DFT results

Q: What does DFT-r2SCAN give for Cu substituting for Ag (next to 12 Ag) in Ag3Al4 [I4/mmm] (1 in 15)?
A: The substitutional energy is 0.40 eV.

Q: What does DFT-PBEsol give for Sr substituting for Y in MgYAg [P31m] (1 in 9)?
A: The substitutional energy is 0.42 eV.

Task: estimate the PET-OMat-S (machine-learned potential) result for the point defect Ge(Ga) in GaTi2 [P63/mmc] (site fraction 1/12).
Answer: substitutional energy -0.51 eV

Q: What does DFT-PBE give for the point defect Cu(Ru) in Al2Ru [I4/mmm] (site fraction 1/9)?
A: The substitutional energy is 1.81 eV.

Task: estimate the PET-MAD-S 1.6 (machine-learned potential) result for N substituting for C (next to 4 Si) in NbSi4C5 [Cm] (1 in 25).
Answer: substitutional energy -0.89 eV

Q: What does DFT-r2SCAN give for Hf substituting for Nb in TaNbC2 [P-6m2] (1 in 8) (remark: doubtful)?
A: The substitutional energy is -0.63 eV.

Q: What does DFT-r2SCAN give for the point defect Li(Cu) in Cu2SrAs2 [I4/mmm] (site fraction 1/10)?
A: The substitutional energy is -1.05 eV.

Task: estimate the DFT-PBEsol result for the point defect P(Se) in HgMgSeTe [R3m] (site fraction 1/7).
Answer: substitutional energy 1.77 eV

Task: estimate the DFT-PBEsol result for the point defect Al(Si) in A15 Cr3Si (site fraction 1/8).
Answer: substitutional energy 1.27 eV

Task: estimate the PET-OMat-S (machine-learned potential) result for Ga substituting for Ge in diamond-cubic Ge [Fd-3m] (1 in 32).
Answer: substitutional energy 0.14 eV

Task: estimate the SCAN result for the point defect W(Ta) (site 1 of 2) in Ta2LuYO8 [C2] (site fraction 1/4) (remark: doubtful: it includes the strain energy of another functional's geometry).
Answer: substitutional energy 3.82 eV

Q: What does rVV10 give for Ag substituting for Mg in MgRuSn4 [I4/mcm] (1 in 4) (remark: doubtful: it includes the strain energy of another functional's geometry)?
A: The substitutional energy is 0.53 eV.

Q: What does DFT-PBE give for the point defect Se(Te) (site 3 of 6) in a sheet of Bi3SbTe6 (site fraction 1/12)?
A: The substitutional energy is -0.24 eV.

Task: estimate the PW91 result for Bi substituting for La in LaAlO3 [Imma] (1 in 8) (remark: doubtful: it includes the strain energy of another functional's geometry).
Answer: substitutional energy 6.35 eV

Q: What does r2SCAN+D3(BJ) give for the point defect O(P) (site 2 of 4) in B2Al3P4As [R3m] (site fraction 1/16) (remark: doubtful)?
A: The substitutional energy is -2.42 eV.

Task: estimate the DFT-r2SCAN result for the point defect Cl(C) in TaTiC2 [R-3m] (site fraction 1/14).
Answer: substitutional energy 2.00 eV

Task: estimate the MACE-MPA-0 (machine-learned potential) result for Ni substituting for Si (next to 4 Pd and 4 Pt) in Pt2Pd2GeSi [Cm] (1 in 6) (remark: doubtful).
Answer: substitutional energy 2.49 eV

Q: What does DFT (LDA) give for the point defect Al(Ge) (site 1 of 3) in ordered Ge1.5Si1.5N4 [Cc] (site fraction 1/6) (remark: doubtful: it includes the strain energy of another functional's geometry)?
A: The substitutional energy is -1.03 eV.

Task: estimate the DFT-r2SCAN result for the point defect Ni(Co) in CoMoTi [Ima2] (site fraction 1/8) (remark: doubtful: it includes the strain energy of another functional's geometry).
Answer: substitutional energy -0.25 eV

Q: What does DFT-PBEsol give for the point defect Pb(In) in CuPt-ordered In0.5Al0.5P (site fraction 1/7) (remark: doubtful: it includes the strain energy of another functional's geometry)?
A: The substitutional energy is 1.68 eV.

Q: What does DFT (LDA) give for Ge substituting for Al in InGa2AlO6 [R3] (1 in 4) (remark: doubtful: it includes the strain energy of another functional's geometry)?
A: The substitutional energy is 5.00 eV.

Q: What does DFT-PBEsol give for the point defect Sn(As) in K2GeAs2 [C2/c] (site fraction 1/12) (remark: doubtful: it includes the strain energy of another functional's geometry)?
A: The substitutional energy is 1.20 eV.

Task: estimate the PW91 result for the point defect Ni(Cu) in Al5CuW2 [Cmmm] (biaxial ε∥ = +1.6% on (110), doping level 1/4) (remark: doubtful: it includes the strain energy of another functional's geometry).
Answer: substitutional energy 0.01 eV

Task: estimate the WC result for Ga substituting for Hg (site 1 of 4) in CdHg3Te4 [Pmm2] (1 in 12) (remark: doubtful: it includes the strain energy of another functional's geometry).
Answer: substitutional energy 0.02 eV

Q: What does DFT-r2SCAN give for O substituting for N (next to 3 Hf and 3 Zr) in HfZr2CN2 [P3m1] (1 in 8)?
A: The substitutional energy is -1.48 eV.

Task: estimate the DFT (LDA) result for Mo substituting for W in a sheet of WTe2 (1 in 12) (remark: doubtful: it includes the strain energy of another functional's geometry).
Answer: substitutional energy -0.61 eV

Q: What does DFT-PBE give for the point defect Au(Ta) in bcc Ta (site fraction 1/32)?
A: The substitutional energy is -0.30 eV.

Q: What does SevenNet-0 (machine-learned potential) give for the point defect As(Te) (site 6 of 6) in Zn5MgTe6 [P1] (site fraction 1/12)?
A: The substitutional energy is 0.97 eV.

Task: estimate the DFT-PBEsol result for the point defect Sb(Si) (site 1 of 2) in ZnMgSi2O6 [R3] (site fraction 1/8) (remark: doubtful).
Answer: substitutional energy 6.71 eV

Q: What does DFT (LDA) give for the point defect Al(Ge) in rutile GeO2 (site fraction 1/8)?
A: The substitutional energy is -1.93 eV.

Q: What does DFT-PBE give for the point defect Se(S) in YRbOS [Pmm2] (site fraction 1/8) (remark: doubtful: it includes the strain energy of another functional's geometry)?
A: The substitutional energy is 0.37 eV.

Q: What does DFT-PBEsol give for the point defect Zr(Hf) (site 2 of 2) in ordered Hf0.8Ti0.2N [I4/mmm] (site fraction 1/20) (remark: doubtful)?
A: The substitutional energy is -0.05 eV.